Simulation summary

r2SCAN+D3(BJ) run on InGa3N2As2 (Cm), (010) surface, 7.2 Å film finished: ionisation energy = 5.0 eV
mBEEF run on Hf2Ti2Al3 (Cmmm), neutral Hf-on-Ti antisite, 28-atom cell, from the pure elements (remark: doubtful: it includes the strain energy of another functional's geometry) finished: E_form = 0.0 eV
r2SCAN+D3(BJ)-ATM run on Al3As2Sb (Pm), neutral As vacancy (site 4 of 4), 48-atom cell finished: net spin magnetisation per cell = 1 μ_B, maximum atom-resolved spin moment = 0.135 μ_B
PBEsol run on Mg2PtPd3 (100) (Cmmm, #65), thickness t = 6.0 Å finished: surface energy σ = 1.7 J/m²
PBEsol run on BaAuBiSe3 (P21/m, #11) finished: shortest interatomic distance = 2.685 Å
PBEsol run on Fe3Pt2 (101) (I4/mmm, #139), thickness t = 7.9 Å finished: E_vac − E_F = 4.7 eV
optPBE-vdW run on TiPd2 (I4/mmm, #139), Au(Pd) center, 1-in-18 replacement finished: near-Fermi-level density of states (DOS, window half-width ≈ 0.4 eV) = 0.647 states/eV per atom
PBEsol run on Hf6CN (P-31c, #163), Ti(Hf) center, 1-in-24 replacement finished: substitutional energy = 0.1 eV
PET-OMat-S (machine-learned potential) run on VCr3 (Cmcm), (110) surface, 9.3 Å film finished: surface energy σ = 3.3 J/m²
PBEsol run on CrMnRuSb (110) (F-43m, #216), thickness t = 4.3 Å (remark: doubtful: the cells may be in different spin or electronic states, so their differences needn't come from the stated change) finished: net magnetic moment μ = 2.0 μB/atom
r²SCAN run on PdNiGe (P4/nmm, #129), Bi(Ni) center, 1-in-8 replacement finished: substitutional energy = 4.9 eV
HSE06 run on VPd (100) (P4/nmm, #129), thickness t = 18.3 Å finished: calculated band gap E_g = 0.0 eV
r2SCAN+rVV10 run on LaPdGeP (P4/nmm, #129), Va(La)^{0} center, 32-atom cell, μ_i = μ_i(pure element) finished: E_form = 5.7 eV
r²SCAN run on LaYNi2O5 (Pm, #6) finished: bulk elastic modulus = 153 GPa
MS0 run on Co3CuAl2 (P4mm, #99), Va(Al)^{0} center (next to 4 Al, 6 Co and 4 Cu), periodic cell with 24 atoms finished: near-Fermi-level density of states (DOS, window half-width ≈ 0.4 eV) = 0.529 states/eV per atom, spin polarization around the Fermi energy = -30.98 %, maximum atom-resolved spin moment = 1.589 μ_B
HSE06 run on CaCrF5 (C2/c, #15), O(F) center (site 2 of 3), 1-in-20 replacement finished: calculated width of the largest electronic gap close to E_F = 3.154 eV, calculated energy separation between the highest filled and lowest empty states = 3.154 eV, net spin magnetisation per cell = 11 μ_B, maximum atom-resolved spin moment = 2.549 μ_B
PBEsol run on GaAl2N3 (10-10) (P31m, #157), thickness t = 14.1 Å finished: E_vac − E_CBM = 3.2 eV
r2SCAN+D3(BJ) run on tetradymite-type Sb2SeTe2 (R-3m, #166), Bi(Sb) center, 1-in-14 replacement finished: unit-cell edge length a = 4.208 Å, cell length c = 30.57 Å, average distance from the dopant site to its 6 nearest neighbors = 3.044 Å, lattice volume change on a per-atom basis = 0.531 %
r2SCAN+rVV10 run on Y3Zn2Ga4 (C2/m) finished: near-Fermi-level density of states (DOS, window half-width ≈ 0.4 eV) = 0.441 states/eV per atom
HSE06 run on Ga2AlNP2 (100) (I-4m2, #119), thickness t = 3.6 Å finished: average nearest-neighbor distance ⟨d_NN⟩ = 2.082 Å, slab thickness between the outermost nuclei = 3.721 Å, shortest interatomic distance = 1.844 Å
HSE12s run on Y3Cu2Zn4, (001) film, about 8 Å thick (on the ordered crystal's own axes), with La for the outermost Y finished: calculated band gap E_g = 0.0 eV
HSE06 run on SnGeSi14 (F-43m) finished: unit-cell edge length a = 7.808 Å, cell length c = 11.04 Å
r²SCAN run on ScCu3Ga2 (P63/mmc, #194), H(i)^{0} center, periodic cell with 36 atoms finished: largest atomic shift in the host crystal = 0.358 Å
HSE06 run on RbNa2NiO2 (100) (I4/mmm, #139), thickness t = 4.6 Å finished: calculated band gap E_g = 1.3 eV